DFT results

the reaction Si(OH)<sub>3</sub>-OH + H<sub>3</sub>PO<sub>4</sub> + H<sub>3</sub>O⁺ (Si–O cleavage, aq) (reactants plus 3 explicit H2O, preformed etchant complex conc. 1 M, associative mechanism) was studied in r²SCAN-D4/SMD//B3LYP-D4 (remark: this method missed its lab check), where its Gibbs free energy of the reactant complex relative to the separated reactants at 25 °C equals 17.6 kJ/mol, its Gibbs free energy of the first transition state (Si-O bond formation) relative to the separated reactants at 25 °C equals 50.7 kJ/mol, its ΔG<sub>TS2</sub> relative to the free reactants (Si-O breaking, T = 25 °C) equals 54.2 kJ/mol and its Gibbs free energy change from the separated reactants to the product complex at 25 °C equals 17.6 kJ/mol.